Simulation summary

We ran transition-state theory on optB88-vdW//r2SCAN+rVV10 on the reaction [C2F3O2]* + Mo(CO)6 → [C2F3O2]Mo(CO)5* + CO at a full inhibitor layer of CF3COOH (bound by CF3COOH → C2O2F3* + ½ H2; 5.6 per nm²) on clean (100)-oriented TiN surface (1.78 nm² supercell, gas pressure 10 Pa) (remark: not checked against measurements; from a constrained structure, not a true saddle; with estimated vibrations) and found that its log10 of the rate constant from the adsorbed state in s⁻¹ at 250 °C is -55.4.
When the reaction [C6H6N]* + Ta(NtBu)(NMe2)3 → NMe2* + [C6H6N]Ta(NtBu)(NMe2)2 (Ta(NtBu)(NMe2)3 = (tert-butylimido)tris(dimethylamido)tantalum) at a full inhibitor layer of aniline (bound by aniline → C6H6N* + ½ H2; 5.4 per nm²) on clean Cu(111) (1.48 nm² supercell, gas pressure 10 Pa) is calculated with transition-state theory on optB88-vdW//r2SCAN+rVV10 (remark: not checked against measurements; a surface atom is drawn up, over an unknown barrier; an inhibitor lifts off the surface, over an unknown barrier; from a constrained structure, not a true saddle; the products lie above the transition state; with estimated vibrations), the Arrhenius activation energy of the surface reaction starting from the adsorbed state at 250 °C is 1.39 eV, the log10 of the rate constant from the adsorbed state in s⁻¹ at 250 °C is -2.3, the common logarithm of the rate coefficient for the reverse process (per second) at 250 °C is 6.7 and the log10 of the fraction of impinging molecules that react at 250 °C is -16.9.
We ran transition-state theory on rev-vdW-DF2//r2SCAN+rVV10 on Hf(NO3)4 adsorbed on a full inhibitor layer of aniline (bound by aniline → C6H6N* + ½ H2; 2.7 per nm²) on clean W(110) (1.48 nm² supercell, gas pressure 10 Pa) (remark: not checked against measurements; the adsorbed precursor is ionized, so this holds only at about one per cell; with estimated vibrations) and found that its log10 of the equilibrium site occupancy (fraction of sites) by the intact molecule at 250 °C, neglecting reactions is -3.9.
When the reaction [C8H18O3P]H* + MoCl5 → [C8H18O3P]MoCl4* + HCl at a full inhibitor layer of octylphosphonic acid (bound by OctPO3H2 → OctPO3H2*; 4.5 per nm²) on a-Al2O3 with an OH site density of 7.2 sites/nm² (1.11 nm² supercell, gas pressure 10 Pa) is calculated with transition-state theory on rev-vdW-DF2//r2SCAN+rVV10 (remark: not checked against measurements; a chelated product may be lower; from a constrained structure, not a true saddle; one patch of a glass that a learned potential made; the reference layer relaxed to a lower form; the slab has a lower form; with estimated vibrations), the log10 of the net rate per site in s⁻¹ at 250 °C, ignoring competing reactions is -25.9, the log10 of the net rate per site in s⁻¹ at 400 °C, ignoring competing reactions is -20.7 and the log10 of the net rate per site in s⁻¹ at 550 °C, ignoring competing reactions is -17.3.
We ran transition-state theory on optB88-vdW//r2SCAN+rVV10 on the reaction O-H* + HfCpCl3 → O-HfCl3* + CpH (HfCpCl3 = trichloro(cyclopentadienyl)hafnium) at a full inhibitor layer of butanethiol (bound by BuSH + OH* → C4H9S* + H2O; 3.3 per nm²) on a-HfO2 with an OH site density of 6.7 sites/nm² (1.19 nm² supercell, gas pressure 10 Pa) (remark: not checked against measurements; a surface atom is drawn up, over an unknown barrier; an unconfirmed saddle; one patch of a glass that a learned potential made; the separated products may be too high; with estimated vibrations) and found that its log10 of the net rate per site in s⁻¹ at 150 °C, ignoring competing reactions is -11.4, its log10 of the net rate per site in s⁻¹ at 250 °C, ignoring competing reactions is -7.5 and its log10 of the net rate per site in s⁻¹ at 350 °C, ignoring competing reactions is -6.5.
When the reaction Ru(dmpd)* + H2 → RuH* + Hdmpd on amorphous Si3N4 with 4.3 NH2 and 4.3 NH per nm², carrying the product of N-H* + Ru(dmpd)2 → N-Ru(dmpd)* + Hdmpd (1.16 nm² supercell, gas pressure 10 Pa) is calculated with transition-state theory on optB88-vdW//r2SCAN+rVV10 (remark: not checked against measurements; a spin crossing wasn't calculated; its edge-sharing tetrahedra may be unusually reactive; one patch of a glass that a learned potential made; the precursor's own reaction is doubtful; the product can fall back, so it assumes a further step that takes 1 s; the saddle covers only part of the step; the slab has a lower form), the log10 of the net rate per site in s⁻¹ at 150 °C, ignoring competing reactions is -15.2, the log10 of the net rate per site in s⁻¹ at 250 °C, ignoring competing reactions is -14.2, the log10 of the net rate per site in s⁻¹ at 350 °C, ignoring competing reactions is -12.8 and the log10 of the net rate per site in s⁻¹ at 450 °C, ignoring competing reactions is -9.8.
When the reaction MoO2(acac)2 → MoC10H14O5* + O* (MoO2(acac)2 = bis(acetylacetonato)dioxomolybdenum) on H-passivated Si(100)-2×1 with each dimer atom bonded to one H (2.36 nm² supercell) is calculated with r2SCAN+rVV10, the O-Si distance at the transition state (a bond that the reaction forms, shorter of two) is 1.76 Å, the O-Si distance at the transition state (a bond that the reaction forms, longer of two) is 2.74 Å, the transition-state distance of the cleaved Si-Si bond is 2.65 angstrom, the lower bound on ν_imag of the transition state is 155 cm-1 and the ZPE(TS) − ZPE(separated reactants) is 0.00 eV.
When the reaction O-H* + MoCl5 → O-MoCl4* + HCl at a full inhibitor layer of (dimethylamino)trimethylsilane (bound by SiMe3(NMe2) + H* → SiC3H9* + C2H7N; 2.7 per nm²) on amorphous MoO3, OH coverage 4.1 nm⁻² (native MoOx model) (1.46 nm² supercell, gas pressure 10 Pa) is calculated with transition-state theory on rev-vdW-DF2//r2SCAN+rVV10 (remark: not checked against measurements; a surface atom is drawn up, over an unknown barrier; from a constrained structure, not a true saddle; may be too low, as electrons probably enter the slab's coarsely sampled conduction band; one patch of a glass that a learned potential made; the true top may be higher; with estimated vibrations), the Arrhenius activation energy of the surface reaction starting from the adsorbed state at 400 °C is 0.38 eV, the log10 of the rate constant from the adsorbed state in s⁻¹ at 400 °C is 10.3 and the log10 of the fraction of impinging molecules that react at 400 °C is -3.7.
When the reaction Hf(NMe2)4 → C8H23HfN4* + H* (by C-H scission; Hf(NMe2)4 = tetrakis(dimethylamido)hafnium) at a full inhibitor layer of aniline (bound by aniline → C6H6N* + ½ H2; 3.3 per nm²), less one molecule per cell, on clean Ru(10-10) (0.92 nm² supercell) is calculated with r2SCAN+rVV10 (remark: not checked against measurements; r2SCAN+rVV10's magnetism here may be an artefact), the TS energy relative to separated reactants is -0.76 eV, the ETS(inhibited) − ETS(uninhibited), each at its best site is 3.59 eV and the ΔEr for forming the adsorbed products from the non-interacting reactants is -1.50 eV.
We ran transition-state theory on r2SCAN+rVV10 on the reaction O-H* + MoO2Cl2 → O-MoO2Cl* + HCl at a full inhibitor layer of (dimethylamino)trimethylsilane (bound by SiMe3(NMe2) + H* → SiC3H9* + C2H7N; 2.3 per nm²), less one molecule per cell, on rutile SnO2(110) terminated by 4.7 terminal and 4.7 bridging OH groups per nm² (1.29 nm² supercell, gas pressure 10 Pa) (remark: not checked against measurements; sensitive to the slab's thickness; with estimated vibrations) and found that its log10 of the desorption rate constant of the gaseous product in s⁻¹ at 400 °C is 13.0 and its log10 of the fraction of impinging molecules that react at 400 °C is -2.0.
We ran HSE06-D3(BJ)//r2SCAN+rVV10 on the reaction HfCl4 → HfCl3* + Cl* (opening one of the surface's Si-O bonds) on α-cristobalite SiO2(101) slab terminated with OCH3 at 4.9 groups/nm² (1.63 nm² supercell) (remark: not checked against measurements) and found that its ΔEr for forming the adsorbed products from the non-interacting reactants is 0.45 eV.
When H2 adsorbed on Cu2O(100) with 5.6 bridging OH per nm² (a model of copper's native oxide), carrying the product of O-H* + RuCpEt(CO)2 → O-RuEt(CO)2* + CpH (1.43 nm² supercell, gas pressure 10 Pa) is calculated with transition-state theory on r2SCAN+rVV10 (remark: not checked against measurements; the precursor's own reaction is doubtful), the log10 of the equilibrium site occupancy (fraction of sites) by the intact molecule at 250 °C, neglecting reactions is -7.5.
We ran transition-state theory on HSE06-D3(BJ)//r2SCAN+rVV10 on the reaction Mo(C6H6)* + H2 → MoH(C6H6)* + H* (with that H on an atom that held the fragment) on amorphous WO3 with 4.1 OH per nm² (a model of tungsten's native oxide), carrying the product of Mo(C6H6)2 → Mo(C6H6)* + C6H6 (1.46 nm² cell, gas at 10 Pa) (remark: not checked against measurements; a higher saddle may lie on the way; a lower path may exist; a spin crossing wasn't calculated; its electronic state is in doubt; one patch of a glass that a learned potential made; the precursor's own reaction is doubtful; with estimated vibrations) and found that its log10 of the rate constant from the adsorbed state in s⁻¹ at 250 °C is 3.3.
When the reaction HfCpCl3 → C5H4Cl3Hf* + H* (by C-H scission, on the surface's metal atoms; HfCpCl3 = trichloro(cyclopentadienyl)hafnium) on bare cubic TaN(100), distorted (1.54 nm² cell) is calculated with r2SCAN+rVV10 (remark: this method missed its lab check on barriers; its electronic state is in doubt; the ideal slab's distortion is peculiar to this cell), the transition-state energy relative to the adsorbed state is 1.18 eV.
When the reaction Mo(cht)(CO)2* + H2 → MoH(CO)2(cht·H)* (with further changes of bonds) on product state of Mo(cht)(CO)3 → Mo(cht)(CO)2* + CO on amorphous Ta2O5 with 4.7 OH per nm² (1.27 nm² supercell) is calculated with r2SCAN+rVV10 (remark: one patch of a glass that a learned potential made; other bonds change too; the slab has a lower form), the interatomic distance across the newly formed H–C bond in the relaxed product is 1.14 angstrom and the interatomic distance across the newly formed Mo–H bond in the relaxed product is 1.90 angstrom.
When MoCl5 adsorbed on a full inhibitor layer of (dimethylamino)trimethylsilane (bound by SiMe3(NMe2) → SiC5H14N* + ½ H2; 2.0 per nm²) on clean Rh(111) (0.99 nm² supercell, gas pressure 10 Pa) is calculated with transition-state theory on rev-vdW-DF2//r2SCAN+rVV10 (remark: not checked against measurements; its electronic state is in doubt; r2SCAN+rVV10's magnetism here may be an artefact; the inhibitors move aside, over an unknown barrier; with estimated vibrations), the log10 of the equilibrium site occupancy (fraction of sites) by the intact molecule at 400 °C, neglecting reactions is 0.0.